Computed values

Task: estimate the SevenNet-l3i5 (machine-learned potential) result for Fe1 Mn1 Ni2 [Pmmm, no. 47] (+3.38% [001]/[010] shear strain).
Answer: strain energy per atom 4.864 meV/atom and shearing stress (τ) 4.093 GPa

Task: estimate the MACE-MPA-0 (machine-learned potential) result for IrMn [P4/mmm] (-1.5% uniaxial strain along [110]).
Answer: strain energy per atom 1.767 meV/atom and σ (uniaxial, tension positive) -2.806 GPa

Q: What does PET-OMAD-S (machine-learned potential) give for ordered MgSn0.25Ge0.25Si0.5N2 [P1, no. 1] (+2.25% axial strain along [100] at fixed cross-section)?
A: The strain energy per atom is 4.535 meV/atom and the σ (uniaxial, tension positive) is 5.524 GPa.

Task: estimate the GFN1-xTB (tight binding) result for 2H-SiC (under biaxial strain of -0.75% in the (0001) plane).
Answer: strain energy per atom 1.977 meV/atom and mean in-plane stress σ_∥ (positive = tensile) -3.779 GPa

Task: estimate the DFT (LDA) result for rhombohedral Sb [R-3m, no. 166] (uniaxial strain ∥ [1-100]: -2.25%).
Answer: strain energy per atom 3.175 meV/atom and σ (uniaxial, tension positive) -1.451 GPa

Q: What does PET-OMat-S (machine-learned potential) give for sulvanite-type Cu3TaSe4 [P-43m, no. 215] (uniaxial strain ∥ [111]: +0.8%)?
A: The strain energy per atom is 0.181 meV/atom and the σ (uniaxial, tension positive) is 0.315 GPa.

Task: estimate the MACE-MPA-0 (machine-learned potential) result for As1 Ca4 K1 O3 [P-6m2, no. 187] (under biaxial strain of -2% in the (10-10) plane).
Answer: strain energy per atom 3.354 meV/atom and mean in-plane stress σ_∥ (positive = tensile) -1.164 GPa

Task: estimate the MACE-MPA-0 (machine-learned potential) result for rocksalt NaF (uniaxial strain ∥ [110]: -2%).
Answer: strain energy per atom 1.112 meV/atom and σ (uniaxial, tension positive) -1.321 GPa

Q: What does PET-OMat-S (machine-learned potential) give for HfNbCr2Mo4 [P4/mmm] (+2% uniaxial strain along [001], other dimensions held)?
A: The strain energy per atom is 5.972 meV/atom and the σ (uniaxial, tension positive) is 6.006 GPa.

Q: What does PBEsol+D3 give for a two-dimensional crystal of Br1 P1 Zn2 (uniaxial strain of +0.75% parallel to the shortest primitive vector)?
A: The strain energy per atom is 0.328 meV/atom and the 2D uniaxial stress σ (positive in tension) is 0.409 N/m.

Q: What does CHGNet 0.3.0 (machine-learned potential) give for PbSb2O6-type SrSb2O6 (under biaxial strain of +3% in the (0001) plane)?
A: The strain energy per atom is 15.22 meV/atom and the mean in-plane stress σ_∥ (positive = tensile) is 5.193 GPa.

Q: What does MACE-MPA-0 (machine-learned potential) give for Co4GeSi3 [R3] (-1.2% biaxial strain in the (10-10) plane)?
A: The strain energy per atom is 4.464 meV/atom and the mean in-plane stress σ_∥ (positive = tensile) is -5.458 GPa.